Simulation summary

Compound	Case	Theory	Remark	Infrared intensity (per cell, field normal to the surface) [km/mol]
(2×1)-reconstructed Si(001) with all other surface sites left bare	band of the bend of SiH bonded to three Si (2 modes per cell) at the reacting site before the step H* + H* → H2(g) (at neighbouring atoms of two dimers in one row (Si-H and Ge-H)), in-plane cell area of 2.4 nm²	PBEsol	not checked against measurements	0.0
α-cristobalite SiO2(101) with 4.9 single silanols per nm²	band of the O-H stretch of weakly hydrogen-bonded OH bonded to Si (2 modes per cell) at the reacting site before the step Mo(CO)6 → Mo(CO)5* + CO, 1.6 nm² cell	r2SCAN+rVV10	not checked against measurements	34